Within r²SCAN+rVV10 with HSE06 band edges, a bismuth-for-sulfur substitution (Bi_{S}) in Ge4Se3S (space group P-1, triclinic) (an ordered alloy) (remark: spin-orbit coupling matters here, and is left out; a charge may not be stable; this method missed its lab check) is found to have a (+/0) donor level above the valence band of 0.31 eV, a (+/0) donor level below the conduction band of 1.15 eV, a (0/-) acceptor level above the valence band of 0.31 eV and a (0/-) acceptor level below the conduction band of 1.14 eV.

Within HISS, the aluminum-tin pair (Al_{Si}–Sn_{Si}) in low quartz (SiO2) (net spin 2 μB at charge +1 and 1 μB at charge 0, in a metastable form at charge 0) (remark: this method missed its lab check) is found to have a (+/0) donor level above the valence band of 0.75 eV and a (+/0) donor level below the conduction band of 8.22 eV.

interstitial Zn in amorphous La2Si2O7 (mean over cells' lowest sites) was studied in DD-PBE0 on r²SCAN geometries (remark: not checked against measurements; a learned potential made the glass), where its (2+/0) transition level above the valence band equals 5.08 eV.

The hydrogen-hydrogen pair (H_{i}–H_{i}) in beta-Si3N4 (net spin 1 μB at charge -1 and 0 μB at charge -2, in a metastable form at charge -1) was studied in DFT-HSE06 (remark: one charge is never the lowest (negative U); the pair isn't bound at some charges), where its (-/2-) double acceptor level above the valence band equals 2.50 eV and its (-/2-) double acceptor level below the conduction band equals 3.26 eV.

Within HSE06 on r²SCAN geometries, an extra Sr atom in amorphous sp²-bonded BN (mean over cells' lowest sites) (remark: not checked against measurements; the glass is a bond-switching model; a charge between them is left out, as it didn't stay on the guest) is found to have a (2+/0) transition level above the valence band of 2.03 eV.

A nickel-for-molybdenum substitution (Ni_{Mo}) in 2H-MoSe2 was studied in G0W0@r²SCAN + r²SCAN+rVV10 relaxation energies (remark: less sure for a partly filled d or f shell; a charge may not be stable; not converged with the cell's size; not checked against measurements), where its (-/2-) double acceptor level above the valence band equals 1.20 eV.

The carbon-gallium pair (C_{O}–Ga_{Hf}) in HfZrO4 (space group Pc, monoclinic) (an ordered alloy, in its lowest form at each charge) was studied in DFT-HSE06 (remark: its two charges lie on unlike sites or axes; not checked against measurements), where its (3+/+) transition level above the valence band equals 3.05 eV, its pressure coefficient of ε(+3/+1) − EV equals -14 meV/GPa and its pressure coefficient of EC − ε(+3/+1) equals 25 meV/GPa.

Within DFT-HSE06, the chlorine-germanium pair (Cl_{O}–Ge_{Al}) in α-Al2O3 (space group R-3c, rhombohedral) (in its lowest form at each charge) (remark: not checked against measurements) is found to have a (-/2-) double acceptor level above the valence band of 7.54 eV, a pressure coefficient of ε(-1/-2) − EV of 34 meV/GPa and a pressure coefficient of EC − ε(-1/-2) of 18 meV/GPa.

Within DFT-HSE06, C on Si's site next to interstitial Na in diamond cubic Si (space group Fd-3m) (net spin 0 μB at charge +1 and 1 μB at charge 0) (remark: one charge is never the lowest (negative U); the pair isn't bound at some charges) is found to have a (+/0) donor level above the valence band of 1.05 eV and a (+/0) donor level below the conduction band of 0.10 eV.

Within DFT-r2SCAN, the arsenic-arsenic pair (As_{Ge}–As_{Ge}) in Ge (in its lowest form at each charge) (remark: the pair may not be bound) is found to have a (+/0) donor level above the valence band of 0.32 eV, a pressure coefficient of ε(+1/0) − EV of -15 meV/GPa and a pressure coefficient of EC − ε(+1/0) of 61 meV/GPa.

Within rev-vdW-DF2, Pb on Sn's site in free-standing monolayer 1T-SnSe2 (remark: such values missed their lab check) is found to have a (0/-) acceptor level above the valence band of 0.74 eV, a (0/-) acceptor level below the conduction band of -0.02 eV, a position of the 0/-1 defect transition level relative to E_vac of -5.44 eV, a (-/2-) double acceptor level above the valence band of 1.27 eV, a (-/2-) double acceptor level below the conduction band of -0.55 eV and a position of the -1/-2 defect transition level relative to E_vac of -4.91 eV.

A strontium-for-aluminum substitution (Sr_{Al}) in InAl3P4 (space group P-43m, cubic) (an ordered alloy) was studied in DFT-HSE06 (remark: a charge may not be stable; the host's gap may be too narrow; not checked against measurements), where its (+/0) donor level above the valence band equals 0.04 eV and its (+/0) donor level below the conduction band equals 2.36 eV.

The nitrogen-zinc pair (N_{O}–Zn_{Ga}) in beta-Ga2O3 (space group C2/m, monoclinic) (in its lowest form at each charge) was studied in DD-r²SCAN (remark: the pair may not be bound; its two charges lie on unlike sites or axes; not checked against measurements), where its (-/2-) double acceptor level above the valence band equals 4.07 eV, its pressure coefficient of ε(-1/-2) − EV equals 18 meV/GPa and its pressure coefficient of EC − ε(-1/-2) equals 27 meV/GPa.

A bismuth-for-zinc substitution (Bi_{Zn}) in MgZnO2 (space group Pmc21, orthorhombic) (an ordered alloy) was studied in G0W0@r²SCAN + r²SCAN relaxation energies (remark: spin-orbit coupling matters here, and is left out; an unsure finite-size correction; the host's gap may be too narrow; not converged with the cell's size; not checked against measurements), where its (2+/+) double donor level above the valence band equals 0.97 eV.

Within DFT-HSE06, the scandium-vacancy pair (Sc_{Zr}–V_{O}) in monoclinic ZrO2 (in its lowest form at each charge) (remark: its two charges lie on unlike sites or axes; not checked against measurements) is found to have a (0/-) acceptor level above the valence band of 4.50 eV, a pressure coefficient of ε(0/-1) − EV of 5 meV/GPa and a pressure coefficient of EC − ε(0/-1) of -9 meV/GPa.

Re on Cd's site in zinc-blende CdTe (space group F-43m) was studied in r²SCAN+rVV10 with HSE06 band edges (remark: spin-orbit coupling matters here, and is left out; less sure for a partly filled d or f shell), where its (2+/+) double donor level above the valence band equals 0.31 eV and its (2+/+) double donor level below the conduction band equals 1.26 eV.

The hafnium-fluorine pair (Hf_{In}–F_{i}) in InGaZnO4 (space group P2/m, monoclinic) (with its cations ordered, on the In site with 6 O neighbours at a mean 2.19 Å, net spin 0 μB at charge +2 and 1 μB at charge +1) was studied in DFT-HSE06 (remark: the same atoms are lower as another defect), where its (2+/+) double donor level above the valence band equals 0.23 eV and its (2+/+) double donor level below the conduction band equals 2.79 eV.

Within HISS, Ru on In's site in bixbyite In2O3 (space group Ia-3) (on the In site with 6 O neighbours at a mean 2.18 Å, net spin 2 μB at charge +1 and 1 μB at charge 0) (remark: this method missed its lab check) is found to have a (+/0) donor level above the valence band of 2.78 eV and a (+/0) donor level below the conduction band of 0.77 eV.

Within G0W0@r²SCAN + r²SCAN relaxation energies, a lead-for-aluminum substitution (Pb_{Al}) in normal spinel MgAl2O4 (remark: spin-orbit coupling matters here, and is left out; a charge may not be stable; the host's gap may be too narrow; not converged with the cell's size; not checked against measurements) is found to have a (+/0) donor level above the valence band of 4.67 eV and a (0/-) acceptor level above the valence band of 4.67 eV.

Within DFT-HSE06, the iron-zinc pair (Fe_{Ga}–Zn_{Ga}) in GaN (in its lowest form at each charge) (remark: its two charges lie on unlike sites or axes; not checked against measurements) is found to have a (0/-) acceptor level above the valence band of 0.70 eV, a pressure coefficient of ε(0/-1) − EV of 6 meV/GPa and a pressure coefficient of EC − ε(0/-1) of 32 meV/GPa.

A palladium interstitial (Pd_{i}) in paraguanajuatite (Bi2Se3) was studied in DFT-HSE06 (remark: a lower state may be missing; spin-orbit coupling matters here, and is left out; less sure for a partly filled d or f shell; this method missed its lab check), where its (+/0) donor level above the valence band equals 0.49 eV and its (+/0) donor level below the conduction band equals 0.35 eV.

A strontium-for-zinc substitution (Sr_{Zn}) in MgZn7Se8 (space group F-43m, cubic) (an ordered alloy, on the 4b site with 4 Se neighbours at a mean 2.47 Å) was studied in DD-RSH-CAM (remark: a charge may not be stable), where its (2+/0) transition level above the valence band equals 0.18 eV and its (2+/0) transition level below the conduction band equals 3.02 eV.

Within HSE06 + a hydrogenic model with r²SCAN's band mass, Br on As's site in In3AlAs4 (space group P-43m) (an ordered alloy) (remark: spin-orbit coupling matters here, and is left out) is found to have a (2+/+) double donor level above the valence band of 1.02 eV, a (2+/+) double donor level below the conduction band of 0.02 eV, a (+/0) donor level above the valence band of 1.04 eV and a (+/0) donor level below the conduction band of 0.00 eV.

an isolated Co atom dissolved in low-density a-SiO2 (mean over cells' lowest sites) was studied in r²SCAN+rVV10 on r²SCAN geometries (remark: not checked against measurements; the glass is a bond-switching model), where its (2+/+) double donor level above the valence band equals 1.62 eV, its (+/0) donor level above the valence band equals 4.03 eV and its (0/-) acceptor level above the valence band equals 5.04 eV.